First-principles data

With HSE06, we obtain for Ta incorporated on the Hf sublattice neighboring S incorporated on the O sublattice in baddeleyite-type HfO2 (remark: some electrons of S_O–Ta_Hf(-2) may be the host's own; a level of S_O–Ta_Hf may be missing) a binding energy of the complex for EF at the CBM (positive means attraction) of 0.63 eV.